DFT results

Pa2O2Cl5 (Cmmm, #65)
functional: r²SCAN+rVV10
computed band gap: 0.11 eV

PuRbH2Cl8 (P-1, #2)
functional: HSE
computed band gap: 2.21 eV

TlBCl4 (P-421c, #114)
functional: HSE
computed band gap: 5.77 eV

caesium praseodymium sulfate (Pnna, #52)
functional: HSE
remark: 4f levels left out
computed band gap: 7.32 eV

Ta2BaF11 (Ibam, #72)
functional: HSE
computed band gap: 0.00 eV

CoY3Si2 (Pnma, #62)
functional: r²SCAN
computed band gap: 0.00 eV

Co3(SeO3)3·H2O (P-1, #2)
functional: r²SCAN+U
computed band gap: 3.30 eV

InBr2F (Immm, #71)
functional: r²SCAN+rVV10
computed band gap: 3.01 eV

CrAlGaF6 (C2, #5)
functional: HSE
computed band gap: 4.23 eV

hexagonal InFeO3 (P63/mmc, #194)
functional: GW (G0W0 from r²SCAN)
computed band gap: 2.45 eV

Ba2DyAg5S6 (C2/m)
functional: HSE
remark: 4f levels left out
computed band gap: 2.22 eV

LaAgK2Cl6 (P21/c, #14)
functional: r²SCAN+rVV10
computed band gap: 3.98 eV

HfVAt6 (P-31m)
functional: HSE
computed band gap: 2.24 eV

Ni3S4 (C2/m)
functional: HSE
computed band gap: 0.00 eV

Li3CaReN3 (R-3)
functional: HSE
computed band gap: 1.83 eV

Pt3Gd5 (P63/mcm, #193)
functional: r²SCAN
computed band gap: 0.00 eV

Zr5FeBi2 (Pbam)
functional: r²SCAN
computed band gap: 0.00 eV

ZnSrLi2F6 (R3, #146)
functional: HSE
computed band gap: 7.86 eV

W2EuRbO8 (C2/c, #15)
functional: HSE
computed band gap: 3.33 eV

niobium(V) fluoride (Pnma, #62)
functional: HSE
computed band gap: 7.11 eV

Ti3Nb2In3 (Immm)
functional: r²SCAN
computed band gap: 0.00 eV

SnHf3C2 (P63/mmc, #194)
functional: r²SCAN
computed band gap: 0.00 eV

Fe3OF5 (P21, #4)
functional: HSE
computed band gap: 1.93 eV

FeNa5O4 (Pbca, #61)
functional: HSE
computed band gap: 3.46 eV

NbAlBa4O8 (Cmmm, #65)
functional: HSE
computed band gap: 4.13 eV

Sr2BaAsN (P4/mmm, #123)
functional: HSE
computed band gap: 0.50 eV

ErFe3(BO3)4 (R32)
functional: HSE
remark: 4f levels left out
computed band gap: 3.80 eV

PaSc2Rb2S6 (C2/m, #12)
functional: HSE
computed band gap: 1.65 eV

CsKGeTeS2 (C2/m)
functional: HSE
computed band gap: 2.39 eV

V2PaBa3O9 (Cm, #8)
functional: HSE
computed band gap: 2.03 eV

RbThTcN4 (P21/m)
functional: HSE
computed band gap: 3.02 eV

Co3Mn4 (R-3, #148)
functional: r²SCAN
computed band gap: 0.00 eV